Simulation summary

1. CH3I adsorbed on the Mo(110) surface: detailed balance with unit sticking on optB88-vdW//rev-vdW-DF2 (remark: the same calculation in rev-vdW-DF2 missed its lab check on binding energies) common logarithm of the desorption rate coefficient k_des in s⁻¹ at 200 °C 2.1, common logarithm of the desorption rate coefficient k_des in s⁻¹ at 300 °C 4.3, common logarithm of the desorption rate coefficient k_des in s⁻¹ at 400 °C 5.8
2. beta-gallium(III) oxide (C2/m), Pt incorporated on the Ga sublattice, Ga_oct site, defect charge +1: HSE06 on-site IFC of Pt (softest axis) 42.9 eV/Å², on-site force constant of Pt along the intermediate principal axis 50.8 eV/Å², on-site spring constant k_max of platinum in the direction of greatest stiffness 54.0 eV/Å²